Relaxed structures from a DFT study of interstitial H near the interface of HfO2 on Si(001)

They can include metastable forms and reference structures, such as a clean host or a free molecule. Learned potentials proposed many of the starting structures, and made any amorphous part.

A periodic cell (H5Hf39O90Si104, charge -1), relaxed in r2SCAN:
238
Lattice="10.8885 0 0 0 10.8885 0 -0.3885 -0.5417 31.6355" pbc="T T T"
O 1.332 4.288 0.221
O 1.312 9.352 0.183
Si 10.77 5.111 0.338
Si 7.613 8.362 0.383
Si 0.145 10.484 0.402
Si 5.31 10.668 0.433
Si 2.435 3.114 0.502
Si 7.393 3.163 0.727
Si 5.791 4.969 0.721
Si 2.309 8.158 0.712
Si 1.222 1.354 1.634
Si 9.306 9.47 1.681
Si 6.486 1.32 1.824
Si 9.275 4.081 1.821
Si 3.956 4.116 1.95
Si 1.02 6.643 1.908
Si 6.663 6.791 1.896
Si 3.869 9.465 1.869
Si 2.524 0.034 3.144
Si 7.989 -0.018 3.086
Si 10.703 2.66 3.075
Si 2.542 5.471 3.247
Si 5.254 8.13 3.223
Si 10.625 8.135 3.17
Si 5.204 2.659 3.28
Si 8.046 5.479 3.267
Si 9.342 1.336 4.486
Si 1.171 4.029 4.505
Si 1.131 9.532 4.488
Si 6.646 9.522 4.514
Si 3.85 1.317 4.613
Si 6.624 4.07 4.554
Si 3.884 6.805 4.609
Si 9.364 6.819 4.636
Si 5.271 -0.036 5.905
Si 10.679 -0.014 5.885
Si 2.499 2.702 5.932
Si 7.996 2.696 5.886
Si 5.254 5.422 5.931
Si 10.738 5.408 5.909
Si 2.499 8.184 5.899
Si 7.967 8.175 5.932
Si 1.142 1.337 7.272
Si 6.627 1.339 7.269
Si 3.884 4.06 7.292
Si 9.355 4.059 7.254
Si 1.185 6.785 7.287
Si 6.615 6.8 7.277
Si 3.891 9.507 7.261
Si 9.336 9.522 7.289
Si 2.532 -0.015 8.606
Si 5.261 2.695 8.641
Si 10.697 2.709 8.636
Si 7.998 5.434 8.601
Si 5.237 8.141 8.632
Si 10.694 8.143 8.642
Si 7.975 -0.017 8.66
Si 2.542 5.429 8.668
Si 3.872 1.329 9.995
Si 9.348 1.358 10.004
Si 1.167 4.053 10.023
Si 6.644 4.089 9.964
Si 3.919 6.782 10.029
Si 9.34 6.766 10.008
Si 1.198 9.508 9.977
Si 6.587 9.498 10.008
Si 10.744 -0.001 11.33
Si 8.003 2.757 11.337
Si 5.213 -0.029 11.371
Si 2.531 2.685 11.385
Si 5.292 5.404 11.37
Si 10.708 5.42 11.394
Si 7.932 8.097 11.351
Si 2.547 8.158 11.358
Si 6.571 1.432 12.622
Si 9.343 9.499 12.583
Si 3.926 4.038 12.721
Si 1.228 6.777 12.721
Si 1.183 1.33 12.787
Si 9.353 4.067 12.787
Si 6.612 6.735 12.801
Si 3.87 9.491 12.783
Si 7.978 0.051 13.809
Si 10.677 8.153 13.959
Si 5.262 2.701 14.13
Si 2.636 5.42 14.092
Si 5.208 8.091 14.14
Si 2.531 -0.026 14.19
Si -0.137 2.733 14.165
Si 7.987 5.377 14.203
Si 6.675 9.597 15.153
Si 9.235 1.323 15.305
Si 9.46 6.769 15.417
Si 1.109 9.423 15.433
Si 1.304 4.096 15.515
Si 3.956 1.306 15.562
Si 6.587 4.028 15.606
Si 3.914 6.727 15.64
Si 8.103 8.346 16.439
Si 10.317 10.603 16.569
Si 0.33 5.865 16.726
Si 1.976 7.622 16.664
Si 5.546 -0.012 16.752
Si 7.676 2.298 16.788
Si 2.904 2.963 16.89
Si 5.138 5.207 17.112
O 9.168 9.488 17.204
O 6.629 1.114 17.325
O 6.965 7.652 17.328
O 4.023 4.019 17.564
O 10.582 0.42 18.032
H 8.374 2.842 17.979
O 4.999 9.895 17.962
H 2.163 8.053 18.067
O -0.017 5.41 18.235
O 2.334 2.315 18.275
O 5.728 5.755 18.539
Hf 5.982 7.994 19.053
Hf 9.226 10.228 19.329
O 7.729 8.964 19.408
Hf 1 1.394 19.475
O 1.681 10.294 19.545
O 3.917 7.894 19.583
Hf 3.687 10.005 19.716
O 10.573 2.831 19.788
O 8.082 0.896 19.898
O 4.335 1.068 19.932
O 8.582 6.134 19.857
Hf 10.121 4.849 19.988
O 5.984 3.011 20.053
Hf 3.945 3.174 20.229
O 10.124 8.74 20.315
O 2.489 4.564 20.49
Hf 6.844 4.949 20.475
O 5.509 9.732 20.621
O 8.515 3.766 20.684
O 10.491 0.372 20.794
Hf 6.246 0.91 20.796
O 6.529 7.121 20.761
O 2.091 1.974 21.073
O 4.826 5.062 21.066
Hf 3.346 6.624 21.15
Hf 8.396 7.849 21.195
Hf 9.219 1.998 21.409
Hf 0.869 9.576 21.493
O 0.357 5.275 21.556
O 1.533 7.642 21.581
O 2.962 10.066 21.641
O 7.666 9.872 21.884
O 7.322 1.932 22.218
O 4.045 2.887 22.249
Hf 1.675 3.816 22.307
O 4.437 7.676 22.337
O 9.155 6.345 22.431
O 6.917 4.923 22.518
O 5.245 0.462 22.65
O -0.212 2.827 22.57
Hf 3.201 0.858 22.767
Hf 5.728 9.117 22.765
O 3.042 5.45 22.936
O 10.215 8.735 22.865
Hf 0.178 6.761 23.022
Hf 5.018 4.543 23.237
O 1.098 -0.223 23.258
O 7.442 7.956 23.26
O 9.246 0.767 23.416
O 2.054 2.269 23.696
Hf 8.648 9.748 23.744
Hf 7.873 5.993 24.049
Hf 0.225 1.492 24.116
Hf 6.827 1.489 24.149
O 0.884 5.044 24.081
O 1.655 7.748 24.341
O 5.919 3.216 24.417
O 6.718 10.361 24.409
O 3.32 -0.231 24.519
O 5.769 5.992 24.522
O 5.004 8.608 24.757
O 9.96 6.651 24.86
Hf 2.633 6.018 24.967
O 3.691 4.28 25.089
O 8.575 4.407 25.256
Hf 1.671 9.58 25.296
O 0.285 2.871 25.566
O 5.209 1.305 25.66
O 8.879 9.609 25.728
O 0.747 0.403 25.8
O 8.039 1.526 25.797
Hf 10.55 4.811 25.831
O 7.687 7.049 25.849
Hf 4.785 10.267 25.935
Hf 5.713 7.263 26.102
Hf 4.47 3.023 26.373
O 3.701 6.863 26.478
O 1.447 5.707 26.564
Hf 9.443 7.744 26.616
O 0.366 8.715 26.736
O 3.059 9.497 26.807
Hf 7.885 3.281 26.943
O 6.027 4.186 26.909
O 6.244 9.189 27.062
Hf 8.055 -0.153 27.347
O 2.606 2.674 27.312
Hf 0.538 1.835 27.388
O 9.851 3.39 27.417
O 9.913 5.978 27.545
O 9.863 0.498 27.873
O 4.53 0.284 27.982
O 7.151 1.676 28.066
O 6.17 6.727 28.104
Hf 2.426 6.683 28.152
O 8.933 8.903 28.235
O 1.469 0.213 28.57
O 3.776 5.269 28.608
Hf -0.042 9.716 28.714
O 4.812 2.934 28.767
O 7.868 4.322 28.807
Hf 5.916 4.89 28.904
Hf 3.137 9.931 28.859
O 1.649 8.464 29.021
O 0.674 2.957 29.083
Hf 2.622 3.602 29.135
O 6.951 -0.478 29.218
Hf 10.192 4.617 29.161
O 1.329 5.336 29.165
O 4.335 8.347 29.195
Hf 6.327 8.458 29.191
Hf 5.675 1.148 29.309
O 7.427 7.319 30.492
O 10.209 10.255 30.52
O 4.392 -0.108 30.628
O 2.878 2.417 30.745
H 9.758 3.47 30.812
O 5.319 4.87 30.802
O 10.045 5.709 30.848
H 7.209 2.286 30.879
H 2.607 6.978 31.185
O 6.052 8.993 31.582

A periodic cell (H5Hf39O90Si104, charge +1), relaxed in r2SCAN:
238
Lattice="10.8885 0 0 0 10.8885 0 -0.3885 -0.5417 31.6355" pbc="T T T"
O 1.342 9.332 0.141
O 1.214 4.149 0.239
Si 7.677 8.358 0.391
Si 0.169 10.452 0.414
Si 5.394 10.676 0.419
Si 2.388 3.033 0.533
Si 10.876 5.172 0.641
Si 7.458 3.16 0.715
Si 5.841 4.957 0.71
Si 2.403 8.198 0.675
Si 1.233 1.289 1.69
Si 9.344 9.454 1.709
Si 6.556 1.315 1.826
Si 9.318 4.001 1.913
Si 3.982 4.074 1.891
Si 6.712 6.772 1.888
Si 3.949 9.473 1.862
Si 1.151 6.726 1.957
Si 8.026 -0.037 3.11
Si 2.572 -0.011 3.167
Si 10.729 2.583 3.15
Si 2.598 5.412 3.25
Si 5.297 8.1 3.221
Si 10.649 8.128 3.205
Si 5.229 2.635 3.261
Si 8.067 5.448 3.286
Si 9.363 1.281 4.545
Si 1.204 3.996 4.524
Si 1.176 9.502 4.517
Si 6.677 9.495 4.522
Si 3.89 1.297 4.617
Si 6.638 4.041 4.56
Si 3.923 6.776 4.608
Si 9.396 6.781 4.651
Si 5.303 -0.061 5.913
Si 10.715 -0.058 5.921
Si 2.539 2.674 5.946
Si 8.012 2.67 5.902
Si 5.282 5.393 5.943
Si 10.772 5.378 5.925
Si 2.535 8.143 5.912
Si 8 8.148 5.94
Si 1.175 1.313 7.285
Si 6.65 1.311 7.286
Si 3.913 4.035 7.308
Si 9.378 4.032 7.262
Si 1.216 6.755 7.303
Si 6.644 6.775 7.283
Si 3.922 9.48 7.267
Si 9.364 9.484 7.312
Si 2.562 -0.042 8.615
Si 10.722 2.684 8.643
Si 8.025 5.41 8.609
Si 5.267 8.117 8.639
Si 8.002 -0.043 8.672
Si 5.287 2.669 8.656
Si 2.57 5.402 8.683
Si 10.724 8.111 8.659
Si 3.896 1.305 10.005
Si 9.373 1.336 10.012
Si 1.189 4.029 10.032
Si 6.669 4.067 9.973
Si 9.364 6.739 10.02
Si 3.945 6.762 10.036
Si 1.223 9.486 9.987
Si 6.611 9.475 10.017
Si -0.12 -0.021 11.337
Si 8.027 2.736 11.346
Si 5.236 -0.051 11.378
Si 2.552 2.662 11.392
Si 5.316 5.383 11.377
Si 10.731 5.396 11.403
Si 2.574 8.137 11.366
Si 7.955 8.074 11.357
Si 6.588 1.414 12.627
Si 9.361 9.483 12.584
Si 3.945 4.019 12.725
Si 1.25 6.757 12.726
Si 1.203 1.312 12.794
Si 9.374 4.047 12.795
Si 6.633 6.716 12.806
Si 3.892 9.473 12.79
Si 7.995 0.033 13.81
Si 10.698 8.139 13.955
Si 5.278 2.683 14.136
Si 2.656 5.4 14.098
Si 5.229 8.072 14.143
Si 2.553 -0.04 14.194
Si -0.116 2.715 14.171
Si 8.005 5.358 14.206
Si 6.689 9.584 15.157
Si 9.245 1.311 15.302
Si 9.477 6.758 15.408
Si 1.129 9.411 15.429
Si 1.321 4.081 15.524
Si 3.969 1.294 15.575
Si 6.602 4.012 15.61
Si 3.931 6.714 15.642
Si 8.127 8.336 16.433
Si 10.338 10.597 16.555
Si 0.347 5.863 16.712
Si 1.992 7.614 16.661
Si 5.562 -0.023 16.758
Si 7.689 2.283 16.791
Si 2.923 2.957 16.904
Si 5.152 5.196 17.107
O 9.19 9.482 17.208
O 6.646 1.096 17.344
O 7 7.647 17.345
O 4.043 4.011 17.598
O 10.597 0.43 18.022
H 8.388 2.834 17.98
O 5.012 9.887 17.984
H 2.168 8.046 18.067
O -0.013 5.422 18.228
O 2.372 2.329 18.318
O 5.743 5.757 18.538
Hf 5.971 8.006 19.022
Hf 9.226 10.236 19.297
O 7.701 9.005 19.42
Hf 0.989 1.4 19.459
O 3.903 7.892 19.587
O 1.666 10.297 19.555
Hf 3.67 10 19.709
O 10.573 2.847 19.792
O 8.084 0.906 19.881
O 8.577 6.171 19.853
O 4.32 1.063 19.951
O 5.961 3.021 20.025
Hf 10.11 4.871 19.957
Hf 3.929 3.172 20.176
O 10.107 8.753 20.3
Hf 6.813 4.969 20.422
O 2.469 4.562 20.488
O 8.492 3.79 20.637
O 5.469 9.734 20.647
O 6.506 7.138 20.743
O 10.481 0.386 20.791
Hf 6.245 0.898 20.768
O 4.803 5.069 21.048
O 2.078 1.974 21.078
Hf 3.336 6.622 21.134
Hf 8.373 7.858 21.161
Hf 9.199 2.028 21.361
O 0.334 5.286 21.544
Hf 0.846 9.59 21.479
O 1.511 7.657 21.586
O 2.935 10.09 21.652
O 7.596 9.934 21.905
O 7.303 1.963 22.169
O 4.045 2.89 22.236
Hf 1.654 3.817 22.274
O 4.406 7.677 22.341
O 9.127 6.362 22.424
O 6.884 4.965 22.484
O -0.23 2.824 22.561
O 5.249 0.496 22.661
Hf 3.209 0.896 22.734
O 10.156 8.745 22.841
Hf 5.677 9.128 22.756
O 3.032 5.436 22.937
Hf 0.152 6.783 22.988
Hf 5.014 4.524 23.216
O 7.393 7.982 23.244
O 1.041 -0.272 23.308
O 9.197 0.786 23.412
O 2.031 2.261 23.684
Hf 8.603 9.768 23.713
Hf 7.804 6.031 23.995
Hf 0.2 1.475 24.068
Hf 6.786 1.501 24.07
O 0.854 5.067 24.056
O 6.037 3.274 24.402
O 1.632 7.748 24.364
O 3.301 -0.234 24.5
O 5.695 6.009 24.519
O 6.66 10.375 24.463
O 9.932 6.69 24.841
O 4.947 8.61 24.777
Hf 2.619 6.003 24.937
O 3.651 4.233 25.1
O 8.527 4.458 25.203
Hf 1.668 9.602 25.266
O 0.204 2.891 25.498
O 5.112 1.375 25.596
Hf 10.492 4.843 25.746
O 8.867 9.637 25.716
O 0.76 0.445 25.843
O 7.999 1.525 25.772
O 7.634 7.066 25.832
Hf 4.792 10.307 25.902
Hf 5.659 7.273 26.102
Hf 4.331 2.996 26.437
O 1.396 5.658 26.533
O 3.644 6.84 26.505
Hf 9.392 7.78 26.544
Hf 7.745 3.32 26.802
O 0.332 8.74 26.759
O 3.048 9.527 26.819
O 5.886 4.2 26.9
O 6.267 9.239 27.053
Hf 7.994 -0.093 27.287
Hf 0.407 1.916 27.288
O 9.738 3.396 27.329
O 2.439 2.712 27.357
O 9.878 6.012 27.505
O 9.858 0.465 27.874
O 4.503 0.327 27.959
O 7.075 1.729 28.003
Hf 2.29 6.648 28.102
O 6.14 6.75 28.118
O 8.886 8.868 28.253
O 7.804 4.341 28.71
O 3.639 5.288 28.686
Hf -0.133 9.672 28.697
O 1.476 0.315 28.815
O 4.688 2.951 28.78
Hf 5.83 4.911 28.876
Hf 3.242 9.837 28.855
Hf 10.03 4.63 29.014
O 1.666 8.488 28.983
O 0.473 2.957 29.088
O 6.973 -0.409 29.192
Hf 2.46 3.624 29.175
O 1.16 5.352 29.17
Hf 6.499 8.486 29.188
Hf 5.644 1.185 29.293
O 4.488 8.433 29.27
H 1.419 0.895 29.598
O 7.578 7.35 30.497
O 10.226 10.23 30.522
O 4.441 -0.065 30.638
O 2.665 2.296 30.684
O 5.366 4.868 30.79
H 7.27 2.285 30.863
O 9.761 5.101 30.912
H 2.656 6.983 31.142
O 6.137 9 31.55

A periodic cell (H5Hf39O90Si104, net moment 1 μB), relaxed in r2SCAN:
238
Lattice="10.8885 0 0 0 10.8885 0 -0.3885 -0.5417 31.6355" pbc="T T T"
O 1.316 9.34 0.164
O 1.16 4.13 0.274
Si 7.624 8.375 0.38
Si 0.152 10.476 0.4
Si 5.332 10.689 0.426
Si 2.39 3.072 0.534
Si 7.4 3.193 0.747
Si 5.796 4.998 0.709
Si 10.849 5.184 0.656
Si 2.376 8.206 0.687
Si 1.225 1.312 1.676
Si 9.314 9.473 1.688
Si 6.53 1.318 1.819
Si 9.267 4.014 1.919
Si 3.955 4.114 1.917
Si 6.683 6.796 1.898
Si 3.908 9.488 1.883
Si 1.125 6.737 1.974
Si 8.007 -0.023 3.104
Si 10.711 2.604 3.137
Si 2.539 0.013 3.174
Si 5.271 8.123 3.231
Si 10.617 8.152 3.199
Si 5.219 2.671 3.257
Si 2.575 5.441 3.276
Si 8.038 5.474 3.295
Si 9.344 1.304 4.537
Si 1.177 4.013 4.527
Si 1.145 9.522 4.519
Si 6.655 9.517 4.526
Si 3.873 1.317 4.612
Si 6.62 4.064 4.57
Si 3.902 6.803 4.627
Si 9.373 6.807 4.654
Si 5.283 -0.038 5.915
Si 10.688 -0.038 5.923
Si 2.519 2.694 5.944
Si 7.994 2.688 5.904
Si 10.747 5.399 5.927
Si 2.508 8.169 5.921
Si 7.977 8.17 5.945
Si 5.259 5.412 5.953
Si 1.156 1.33 7.285
Si 6.631 1.331 7.289
Si 3.89 4.053 7.313
Si 9.357 4.051 7.266
Si 1.192 6.773 7.307
Si 6.623 6.795 7.289
Si 3.9 9.504 7.271
Si 9.341 9.505 7.317
Si 2.541 -0.022 8.62
Si 10.704 2.702 8.645
Si 8.004 5.428 8.614
Si 5.244 8.137 8.642
Si 7.979 -0.025 8.677
Si 5.265 2.686 8.659
Si 2.546 5.419 8.687
Si 10.7 8.129 8.663
Si 3.875 1.322 10.01
Si 9.354 1.353 10.015
Si 1.168 4.045 10.036
Si 6.648 4.083 9.977
Si 3.925 6.778 10.039
Si 9.343 6.756 10.025
Si 1.203 9.502 9.989
Si 6.589 9.491 10.022
Si 10.748 -0.007 11.34
Si 8.007 2.751 11.347
Si 5.215 -0.035 11.383
Si 2.532 2.677 11.397
Si 5.295 5.399 11.38
Si 10.71 5.41 11.408
Si 7.933 8.089 11.363
Si 2.552 8.152 11.369
Si 6.571 1.428 12.629
Si 9.343 9.495 12.589
Si 3.926 4.034 12.729
Si 1.23 6.771 12.729
Si 1.183 1.324 12.798
Si 9.353 4.06 12.798
Si 6.613 6.729 12.811
Si 3.871 9.486 12.794
Si 7.977 0.046 13.813
Si 10.678 8.149 13.963
Si 5.261 2.697 14.138
Si 2.636 5.415 14.101
Si 5.208 8.085 14.148
Si 2.532 -0.03 14.199
Si -0.137 2.727 14.174
Si 7.985 5.371 14.211
Si 6.672 9.594 15.157
Si 9.229 1.32 15.308
Si 9.458 6.767 15.418
Si 1.108 9.419 15.437
Si 1.302 4.093 15.522
Si 3.953 1.304 15.572
Si 6.585 4.024 15.614
Si 3.912 6.725 15.647
Si 8.101 8.343 16.44
Si 10.314 10.601 16.566
Si 0.327 5.866 16.725
Si 1.972 7.62 16.668
Si 5.544 -0.015 16.756
Si 7.673 2.293 16.795
Si 2.901 2.963 16.899
Si 5.133 5.205 17.114
O 9.166 9.486 17.206
O 6.628 1.107 17.335
O 6.965 7.65 17.333
O 4.02 4.018 17.58
O 10.573 0.428 18.028
H 8.374 2.837 17.984
O 4.993 9.891 17.968
H 2.153 8.051 18.072
O -0.028 5.416 18.235
O 2.336 2.324 18.294
O 5.723 5.758 18.542
Hf 5.964 8.001 19.042
Hf 9.212 10.233 19.317
O 7.705 8.981 19.41
Hf 0.98 1.399 19.468
O 1.66 10.297 19.545
O 3.898 7.893 19.582
Hf 3.665 10.003 19.71
O 10.558 2.84 19.79
O 8.067 0.902 19.891
O 4.314 1.067 19.934
O 8.563 6.15 19.852
O 5.96 3.016 20.039
Hf 10.1 4.86 19.978
Hf 3.924 3.174 20.206
O 10.102 8.746 20.309
O 2.466 4.563 20.486
Hf 6.818 4.959 20.454
O 5.479 9.734 20.627
O 8.49 3.777 20.666
O 10.471 0.379 20.791
Hf 6.229 0.908 20.781
O 6.505 7.132 20.756
O 2.071 1.973 21.074
O 4.802 5.065 21.057
Hf 3.325 6.624 21.142
Hf 8.373 7.854 21.182
Hf 9.195 2.011 21.391
Hf 0.847 9.582 21.482
O 0.335 5.281 21.55
O 1.509 7.649 21.581
O 2.939 10.073 21.639
O 7.625 9.892 21.889
O 7.297 1.946 22.197
O 4.031 2.888 22.24
Hf 1.653 3.815 22.29
O 4.409 7.675 22.336
O 9.128 6.352 22.424
O 6.889 4.939 22.505
O 5.232 0.475 22.65
O -0.235 2.83 22.565
Hf 3.188 0.871 22.75
Hf 5.695 9.118 22.756
O 3.021 5.445 22.934
O 10.178 8.74 22.857
Hf 0.151 6.77 23.006
Hf 5 4.537 23.225
O 1.066 -0.237 23.265
O 7.409 7.965 23.255
O 9.211 0.777 23.412
O 2.032 2.266 23.688
Hf 8.615 9.759 23.729
Hf 7.831 6.01 24.027
Hf 0.201 1.486 24.094
Hf 6.782 1.492 24.112
O 0.855 5.048 24.068
O 1.629 7.741 24.346
O 5.943 3.24 24.415
O 6.676 10.361 24.427
O 3.298 -0.243 24.501
O 5.726 5.996 24.52
O 4.969 8.599 24.759
O 9.93 6.66 24.85
Hf 2.607 6.006 24.955
O 3.656 4.258 25.086
O 8.54 4.42 25.23
Hf 1.656 9.584 25.274
O 0.248 2.868 25.548
O 5.142 1.327 25.616
O 8.857 9.62 25.719
O 0.723 0.405 25.798
O 7.987 1.52 25.787
Hf 10.513 4.81 25.781
O 7.651 7.049 25.85
Hf 4.776 10.274 25.911
Hf 5.674 7.261 26.101
Hf 4.401 3.011 26.385
O 3.657 6.849 26.486
O 1.408 5.673 26.556
Hf 9.406 7.774 26.586
O 0.347 8.713 26.738
O 3.048 9.499 26.797
Hf 7.808 3.289 26.88
O 5.951 4.192 26.905
O 6.228 9.203 27.06
Hf 8.012 -0.13 27.332
O 2.536 2.692 27.33
Hf 0.497 1.831 27.361
O 9.785 3.385 27.377
O 9.893 5.993 27.531
O 9.827 0.506 27.871
O 4.498 0.322 27.964
O 7.103 1.703 28.053
Hf 2.345 6.681 28.127
O 6.125 6.735 28.112
O 8.901 8.907 28.228
O 1.439 0.227 28.556
O 3.691 5.293 28.653
Hf -0.065 9.726 28.692
O 4.745 2.957 28.788
O 7.825 4.329 28.766
Hf 3.124 9.937 28.83
Hf 5.863 4.897 28.895
Hf 10.115 4.625 29.04
O 1.637 8.47 29.013
O 0.577 2.985 29.078
Hf 2.542 3.623 29.146
O 6.931 -0.447 29.211
O 1.221 5.375 29.195
O 4.363 8.42 29.231
Hf 6.349 8.477 29.183
Hf 5.634 1.168 29.303
H 9.534 2.022 30.204
H 8.875 2.363 30.303
O 7.479 7.353 30.49
O 10.213 10.252 30.519
O 4.393 -0.06 30.647
O 2.778 2.436 30.745
O 5.314 4.926 30.802
O 9.778 5.151 30.923
H 2.643 6.988 31.169
O 6.064 9.003 31.577

A periodic cell (H5Hf39O90Si104, charge -1), relaxed in r2SCAN:
238
Lattice="10.8885 0 0 0 10.8885 0 -0.3885 -0.5417 31.6355" pbc="T T T"
O 1.313 9.333 0.136
O 1.18 4.116 0.276
Si 7.634 8.361 0.396
Si 0.164 10.481 0.423
Si 5.348 10.686 0.446
Si 2.412 3.061 0.621
Si -0.004 5.187 0.707
Si 2.373 8.21 0.706
Si 7.434 3.157 0.763
Si 5.836 4.957 0.755
Si 1.236 1.297 1.727
Si 9.322 9.467 1.7
Si 6.526 1.31 1.86
Si 9.303 4.014 1.944
Si 6.694 6.785 1.917
Si 3.918 9.483 1.896
Si 3.984 4.108 1.967
Si 1.148 6.741 2.016
Si 8.015 -0.034 3.126
Si 2.554 -0.004 3.209
Si 10.717 2.591 3.174
Si 5.274 8.108 3.246
Si 10.615 8.143 3.222
Si 5.215 2.634 3.305
Si 2.592 5.437 3.312
Si 8.05 5.46 3.315
Si 6.663 9.502 4.547
Si 9.351 1.287 4.572
Si 1.188 4.003 4.56
Si 6.627 4.047 4.597
Si 1.149 9.508 4.551
Si 3.871 1.301 4.664
Si 3.917 6.795 4.666
Si 9.377 6.793 4.685
Si 5.289 -0.054 5.941
Si 8.007 2.67 5.929
Si 10.756 5.392 5.95
Si 2.518 8.154 5.947
Si 10.692 -0.046 5.951
Si 2.523 2.68 5.981
Si 5.271 5.404 5.979
Si 7.983 8.155 5.966
Si 1.158 1.317 7.319
Si 6.639 1.317 7.313
Si 3.901 4.043 7.34
Si 9.369 4.038 7.291
Si 1.203 6.761 7.334
Si 6.634 6.784 7.32
Si 3.909 9.489 7.3
Si 9.346 9.492 7.342
Si 2.55 -0.035 8.637
Si 8.019 5.419 8.631
Si 7.987 -0.034 8.694
Si 5.273 2.671 8.675
Si 10.705 2.69 8.668
Si 2.558 5.41 8.706
Si 5.251 8.121 8.663
Si 10.708 8.115 8.679
Si 3.882 1.31 10.029
Si 9.355 1.342 10.039
Si 6.657 4.074 9.991
Si 9.356 6.744 10.048
Si 1.209 9.49 10.01
Si 6.596 9.483 10.042
Si 1.175 4.037 10.056
Si 3.932 6.766 10.065
Si -0.137 -0.017 11.347
Si 5.219 -0.042 11.392
Si 2.54 2.665 11.404
Si 8.011 2.743 11.359
Si 5.305 5.386 11.389
Si 10.725 5.405 11.422
Si 2.558 8.138 11.382
Si 7.945 8.079 11.367
Si 6.568 1.424 12.64
Si 9.35 9.485 12.599
Si 3.94 4.014 12.737
Si 1.189 1.315 12.804
Si 9.366 4.052 12.807
Si 6.626 6.718 12.816
Si 1.252 6.752 12.753
Si 3.877 9.478 12.806
Si 7.982 0.041 13.791
Si 10.687 8.137 13.942
Si 5.26 2.68 14.138
Si 2.658 5.395 14.096
Si 5.219 8.071 14.142
Si 2.534 -0.034 14.195
Si -0.126 2.718 14.174
Si 7.995 5.364 14.207
Si 6.673 9.6 15.145
Si 9.222 1.314 15.293
Si 9.474 6.765 15.401
Si 1.103 9.415 15.419
Si 1.316 4.092 15.529
Si 3.953 1.293 15.584
Si 6.587 4.01 15.605
Si 3.927 6.706 15.644
Si 8.117 8.345 16.397
Si 10.317 10.599 16.527
Si 1.984 7.619 16.633
Si 5.554 -0.019 16.742
Si 0.343 5.879 16.694
Si 7.67 2.28 16.77
Si 2.916 2.969 16.896
Si 5.149 5.191 17.096
O 9.171 9.488 17.208
O 7.01 7.649 17.339
O 6.628 1.1 17.355
O 4.042 4.008 17.635
O 10.587 0.426 18.011
H 8.375 2.83 17.959
H 2.179 8.071 18.033
O 5.013 9.882 17.986
O -0.031 5.436 18.22
O 2.366 2.351 18.332
O 5.75 5.755 18.535
Hf 5.967 8.007 18.988
Hf 9.209 10.232 19.275
Hf 0.968 1.396 19.429
O 7.687 9.001 19.427
O 3.896 7.895 19.59
O 1.656 10.3 19.555
Hf 3.664 9.999 19.688
O 10.558 2.849 19.78
O 8.062 0.896 19.883
O 4.288 1.073 19.947
Hf 10.106 4.875 19.937
O 8.572 6.178 19.871
O 5.932 3.022 20.035
Hf 3.892 3.183 20.117
O 10.087 8.76 20.31
Hf 6.796 4.983 20.405
O 2.449 4.581 20.476
O 8.47 3.793 20.603
O 6.49 7.147 20.734
O 5.452 9.758 20.651
O 10.464 0.391 20.78
Hf 6.216 0.931 20.758
O 4.786 5.082 21.032
O 2.046 1.98 21.063
Hf 3.319 6.631 21.122
Hf 8.352 7.855 21.162
Hf 9.182 2.037 21.331
O 0.315 5.285 21.548
Hf 0.836 9.595 21.465
O 1.492 7.658 21.585
O 2.928 10.089 21.643
O 7.582 9.915 21.915
O 7.298 1.972 22.167
O 3.995 2.919 22.206
Hf 1.65 3.814 22.26
O 4.395 7.672 22.339
O 9.113 6.365 22.447
O -0.254 2.832 22.544
O 6.873 4.976 22.481
O 5.234 0.529 22.65
Hf 3.192 0.91 22.706
Hf 5.662 9.133 22.74
O 3.018 5.439 22.939
O 10.15 8.745 22.866
Hf 0.138 6.774 22.995
Hf 4.997 4.535 23.186
O 1.031 -0.256 23.279
O 7.37 7.968 23.257
O 9.164 0.787 23.433
O 2.012 2.268 23.677
Hf 8.585 9.761 23.711
Hf 0.173 1.49 24.046
Hf 7.8 6.021 24.02
Hf 6.781 1.505 24.071
O 0.85 5.054 24.073
O 1.637 7.741 24.347
O 5.969 3.254 24.362
O 6.62 10.377 24.45
O 3.296 -0.22 24.479
O 5.688 5.988 24.536
O 4.929 8.591 24.768
Hf 2.615 6.004 24.941
O 9.924 6.667 24.861
O 3.634 4.235 25.132
Hf 1.657 9.592 25.234
O 8.53 4.442 25.27
O 0.169 2.861 25.514
O 5.114 1.37 25.617
O 8.806 9.65 25.717
O 0.724 0.432 25.789
O 7.963 1.534 25.802
Hf 10.517 4.833 25.779
O 7.628 7.067 25.845
Hf 4.78 10.295 25.881
Hf 5.653 7.274 26.106
Hf 4.359 2.997 26.437
O 1.381 5.709 26.537
O 3.643 6.817 26.528
Hf 9.391 7.824 26.551
O 0.318 8.768 26.693
O 3.046 9.505 26.771
Hf 7.822 3.281 26.875
O 5.954 4.138 26.927
O 6.206 9.211 27.068
Hf 7.98 -0.126 27.338
Hf 0.467 1.787 27.293
O 2.415 2.732 27.397
O 9.854 3.426 27.426
O 9.859 6.072 27.56
O 9.807 0.511 27.869
O 4.481 0.339 27.957
O 7.105 1.724 28.087
Hf 2.315 6.637 28.129
O 6.101 6.726 28.128
O 8.892 8.924 28.228
O 1.425 0.219 28.54
O 3.676 5.286 28.737
Hf -0.084 9.724 28.708
O 4.679 2.951 28.782
O 7.846 4.362 28.771
Hf 3.118 9.918 28.793
Hf 5.836 4.898 28.907
Hf 9.942 4.729 29.047
O 1.608 8.434 28.963
O 1.178 5.205 29.088
O 6.912 -0.447 29.207
Hf 2.559 3.604 29.212
O 4.343 8.416 29.232
Hf 6.333 8.473 29.219
Hf 5.625 1.154 29.325
O 0.419 2.789 29.287
H 0.347 2.202 30.049
O 7.479 7.336 30.489
O 10.246 10.3 30.529
O 4.42 -0.059 30.645
O 2.729 2.386 30.775
O 5.383 4.833 30.812
H 7.217 2.288 30.898
O 9.828 5.17 30.955
H 2.615 6.983 31.169
O 6.067 8.988 31.546
